Compound; Space group; Theory; Remark; ΔE_mix vs. I4/mmm Ni5AsTe2 and I4/mmm Ni5AsSe2 [meV per atom]
Ni5AsTeSe; Cmcm; GAM; doubtful: it includes the strain energy of another functional's geometry; 1.116